Crystal & Symmetry & System & Theory & Remark & Result \\
\hline
C$_2$TaTi & Pmmn, orthorhombic & Hf$_{\mathrm{Ti}}$ center, site fraction 1/8 & r2SCAN+SOC & - & density of states within about 0.4 eV of the Fermi level 0.283 states/eV per atom \\
MoP & P-6m2 & S substituting for P, 12.5% S & DFT (LDA) & - & density of states within about 0.4 eV of the Fermi level 0.362 states/eV per atom \\
NbReSi & P31m, trigonal & V$_{\mathrm{Si}}^{0}$ center (9-fold site), 27-atom host supercell & optB88-vdW & - & density of states within about 0.4 eV of the Fermi level 0.459 states/eV per atom \\
FePdPb4 & I422 & Cu substituting for Fe, 25% Cu & DFT (PBE) & - & density of states within about 0.4 eV of the Fermi level 0.647 states/eV per atom; spin polarisation near the Fermi level -36.24 %; net spin moment of the cell 7.334 μB; largest spin moment on one atom 2.549 μB \\
CCr$_8$N$_3$ & C222, orthorhombic & - & DFT (PBE) & doubtful: the average over energy may be far from the value at the Fermi level itself, and can even change the other way & density of states within about 0.4 eV of the Fermi level 0.918 states/eV per atom \\
ZrTi2PtSi4 & Pm & Ge substituting for Si (site 1 of 4), 1 in 16 & DFT (PBEsol) & - & density of states within about 0.4 eV of the Fermi level 0.597 states/eV per atom \\
B2 nickel monoaluminide & Pm-3m, cubic & In$_{\mathrm{Al}}$ center, site fraction 1/16 & DFT (PBE) & - & density of states within about 0.4 eV of the Fermi level 0.446 states/eV per atom \\
dhcp aluminium & P6$_3$/mmc, hexagonal & V$_{\mathrm{Al}}^{0}$ center (site 1 of 2), 48-atom host supercell & DFT (PBEsol) & doubtful & density of states within about 0.4 eV of the Fermi level 0.424 states/eV per atom \\
PtNi3 & Cmmm & Cu substituting for Ni (next to 8 Ni and 4 Pt), 16.7% Cu & revTPSS & - & density of states within about 0.4 eV of the Fermi level 1.257 states/eV per atom; spin polarisation near the Fermi level -49.77 %; largest spin moment on one atom 0.736 μB \\
As$_2$Ga$_2$InSb & P3m1, trigonal & - & revTPSS & - & density of states within about 0.4 eV of the Fermi level 0.035 states/eV per atom \\
B1 zirconium mononitride & - & C$_{\mathrm{N}}$ center, 25% C substitution & DFT (r2SCAN) & - & density of states within about 0.4 eV of the Fermi level 0.282 states/eV per atom \\
ReSi$_4$Ta & P-1, triclinic & - & DFT (PBEsol) & - & density of states within about 0.4 eV of the Fermi level 0.217 states/eV per atom \\
AgGa$_2$Hf & P4/mmm, tetragonal & Pt$_{\mathrm{Ag}}$ center, 12.5% Pt substitution & DFT (PBE) & - & density of states within about 0.4 eV of the Fermi level 0.377 states/eV per atom \\
BC$_5$Li & Amm2, orthorhombic & B$_{\mathrm{i}}^{0}$ center, 28-atom host supercell & rSCAN & - & density of states within about 0.4 eV of the Fermi level 0.081 states/eV per atom \\
CuInPt$_2$ & P4/mmm, tetragonal & Sn$_{\mathrm{In}}$ center, 25% Sn substitution & DFT (PBE) & - & density of states within about 0.4 eV of the Fermi level 0.266 states/eV per atom \\
Be$_2$NbSi$_2$Y & P-3m1, trigonal & V$_{\mathrm{Be}}^{0}$ center, 24-atom host supercell & DFT (PBE) & - & density of states within about 0.4 eV of the Fermi level 0.284 states/eV per atom \\
niobium(IV) carbide (NbC) & I4/mmm, tetragonal & N$_{\mathrm{C}}$ center, +1.6% biaxial strain in the (001) plane, 1/16 doping & DFT (PBE) & - & density of states within about 0.4 eV of the Fermi level 0.376 states/eV per atom \\
Si6CGe5 & P3m1 & neutral Ge-on-Si antisite (site 2 of 6), 36-atom cell & GFN1-xTB (tight binding) & - & density of states within about 0.4 eV of the Fermi level 0.096 states/eV per atom \\
Mo$_4$NbY & F-43m, cubic & Y$_{\mathrm{Nb}}^{0}$ center, 24-atom host supercell & DFT (PBE) & - & density of states within about 0.4 eV of the Fermi level 0.723 states/eV per atom \\
CoFeLa$_2$Si$_2$ & P-4m2, tetragonal & Pt$_{\mathrm{Co}}$ center, site fraction 1/4 & DFT (PBEsol) & doubtful: the average over energy may be far from the value at the Fermi level itself, and can even change the other way & density of states within about 0.4 eV of the Fermi level 0.613 states/eV per atom \\
hafnium indium carbide MAX phase & - & Sn$_{\mathrm{In}}$ center, 25% Sn-doped, at a (0001) biaxial strain of +1.5% (ordered structure's axes) & DFT (PBE) & - & density of states within about 0.4 eV of the Fermi level 0.280 states/eV per atom \\
O$_8$Ti$_3$W & Cmmm, orthorhombic & - & DFT (PBE) & doubtful & density of states within about 0.4 eV of the Fermi level 0.509 states/eV per atom \\
CSnTi$_2$ MAX phase & P6$_3$/mmc, hexagonal & (0001) biaxial strain ε$_∥$ = +1.6%, ordered-cell indexing & DFT (r2SCAN) & - & density of states within about 0.4 eV of the Fermi level 0.459 states/eV per atom \\
IrRu$_5$ & R32, rhombohedral & Co$_{\mathrm{Ir}}$ center, site fraction 1/4 & DFT (LDA) & - & density of states within about 0.4 eV of the Fermi level 0.878 states/eV per atom \\